With LDA, we obtain for the (110) surface of FeRu (P4/mmm) (9.1 Å film) (remark: doubtful) an electronic density of states near the Fermi level (within about 0.2 eV) of 1.725 states/eV per atom. With r²SCAN, we obtain for Pd4 Se1(001) surface (P$\bar{4}$2$_1$c, tetragonal) (11.3 Å thick film) an electronic density of states near the Fermi level (within about 0.2 eV) of 0.591 states/eV per atom. With optB86b-vdW, we obtain for Mo(110) surface (6.7 Å thick film) an electronic density of states near the Fermi level (within about 0.2 eV) of 1.036 states/eV per atom. With PBEsol, we obtain for Hf1 Mo1 N2(11$\bar{2}$0) surface (P$\bar{6}$m2, hexagonal) (8.8 Å thick film) an electronic density of states near the Fermi level (within about 0.2 eV) of 0.442 states/eV per atom. With LDA, we obtain for TiSn2Se6 (C2/m) an electronic density of states near the Fermi level (within about 0.2 eV) of 0.299 states/eV per atom. With PBE, we obtain for Tl (Im-3m) (remark: doubtful) an electronic density of states near the Fermi level (within about 0.2 eV) of 0.481 states/eV per atom. Calculations on Al1 Ni1(10$\bar{1}$0) surface (R$\bar{3}$m, rhombohedral) (4.7 Å thick film) with PBE yield an electronic density of states near the Fermi level (within about 0.2 eV) of 0.624 states/eV per atom. Calculations on Cd1 Sr1(110) surface (Pm$\bar{3}$m, cubic) (8.4 Å thick film) with r²SCAN yield an electronic density of states near the Fermi level (within about 0.2 eV) of 0.923 states/eV per atom. Calculations on Bi1 Dy1 Pt1(110) surface (F$\bar{4}$3m, cubic) (4.7 Å thick film) with PBEsol yield an electronic density of states near the Fermi level (within about 0.2 eV) of 2.382 states/eV per atom, a spin polarisation near the Fermi level of -82.73 % and a largest atomic spin magnetic moment of 4.580 μB. With optB88-vdW, we obtain for Pb2 Rh1 (I4/mcm, tetragonal) an electronic density of states near the Fermi level (within about 0.2 eV) of 0.545 states/eV per atom. Calculations on the (11-20) surface of TaSiC2 (P3m1) (6.4 Å film) with PBE yield an electronic density of states near the Fermi level (within about 0.2 eV) of 0.276 states/eV per atom. Calculations on hexagonal close-packed Rh(11$\bar{2}$0) surface (9.5 Å thick film) with PBE yield an electronic density of states near the Fermi level (within about 0.2 eV) of 1.923 states/eV per atom. With PBE, we obtain for TaVH (Cm) an electronic density of states near the Fermi level (within about 0.2 eV) of 0.618 states/eV per atom and an average Fermi velocity of 4.485 10⁵ m/s. Calculations on Co2 Cu1(001) surface (P2/m, monoclinic) (12.1 Å thick film) with PBEsol yield an electronic density of states near the Fermi level (within about 0.2 eV) of 1.072 states/eV per atom, a spin polarisation near the Fermi level of -68.79 % and a largest atomic spin magnetic moment of 1.750 μB. With PBEsol, we obtain for 4H hexagonal Ag(0001) surface (11.7 Å thick film) an electronic density of states near the Fermi level (within about 0.2 eV) of 0.288 states/eV per atom. With PBEsol, we obtain for Al4 Mg1(001) surface (C2/m, monoclinic) (6.2 Å thick film) an electronic density of states near the Fermi level (within about 0.2 eV) of 0.454 states/eV per atom. Calculations on the (11-20) surface of TaNbN2 (P-6m2) (8.9 Å film) with PBE yield an electronic density of states near the Fermi level (within about 0.2 eV) of 0.369 states/eV per atom. With r²SCAN, we obtain for anti-NiAs-type NbN(10$\bar{1}$0) surface (7.7 Å thick film) an electronic density of states near the Fermi level (within about 0.2 eV) of 0.426 states/eV per atom. Calculations on B2 ScRu (Pm$\bar{3}$m, cubic) with PBE yield an electronic density of states near the Fermi level (within about 0.2 eV) of 0.873 states/eV per atom and an average Fermi velocity of 5.414 10⁵ m/s. Calculations on an isolated sheet of Cu1 O2 Sn1 (P4mm, tetragonal) (thickness of 3 layers) with LDA+U (remark: doubtful) yield an electronic density of states near the Fermi level (within about 0.2 eV) of 0.444 states/eV per atom. Calculations on Ag1 As1 Fe1 (P4/nmm, tetragonal) with LDA (remark: doubtful) yield an electronic density of states near the Fermi level (within about 0.2 eV) of 0.421 states/eV per atom. With PBEsol, we obtain for As3 Bi1 Ni4(100) surface (Imm2, orthorhombic) (9.2 Å thick film) an electronic density of states near the Fermi level (within about 0.2 eV) of 0.461 states/eV per atom. Calculations on Ti2Pd3 (Cmcm) with PBEsol yield an electronic density of states near the Fermi level (within about 0.2 eV) of 0.805 states/eV per atom. With LDA, we obtain for In4 K1(100) surface (I4/mmm, tetragonal) (4.9 Å thick film) (remark: doubtful) an electronic density of states near the Fermi level (within about 0.2 eV) of 0.482 states/eV per atom. Calculations on Ni1 Pd1 Se1 Te1(11$\bar{2}$0) surface (P3m1, trigonal) (5.9 Å thick film) with PBE yield an electronic density of states near the Fermi level (within about 0.2 eV) of 0.592 states/eV per atom. Calculations on ordered Hf$_{0.5}$Ti$_{0.5}$GeSi(110) surface (F222, orthorhombic) (8.7 Å thick film) with r²SCAN yield an electronic density of states near the Fermi level (within about 0.2 eV) of 0.482 states/eV per atom. Calculations on the (10-10) surface of LiZrTa (P63/mmc) (8.2 Å film) with PBE yield an electronic density of states near the Fermi level (within about 0.2 eV) of 0.894 states/eV per atom. Calculations on Ni3 Pd1(110) surface (Pmmm, orthorhombic) (4.1 Å thick film) with PBEsol yield an electronic density of states near the Fermi level (within about 0.2 eV) of 1.912 states/eV per atom, a spin polarisation near the Fermi level of -78.23 % and a largest atomic spin magnetic moment of 0.756 μB. Calculations on Ir1 O2(001) surface (Pa$\bar{3}$, cubic) (12.2 Å thick film) with revPBE yield an electronic density of states near the Fermi level (within about 0.2 eV) of 0.763 states/eV per atom. Calculations on Cu2 Ni1 (I4/mmm, tetragonal) with PBE (remark: doubtful) yield an electronic density of states near the Fermi level (within about 0.2 eV) of 0.622 states/eV per atom. With WC, we obtain for a (11-20) film of BaSi2 (about 10 Å thick, with La for the outermost Ba) an electronic density of states near the Fermi level (within about 0.2 eV) of 0.451 states/eV per atom. Calculations on O4 Ti1 V1(010) surface (Cmmm, orthorhombic) (13.0 Å thick film) with PBEsol yield an electronic density of states near the Fermi level (within about 0.2 eV) of 0.373 states/eV per atom, a spin polarisation near the Fermi level of 99.64 % and a largest atomic spin magnetic moment of 0.799 μB.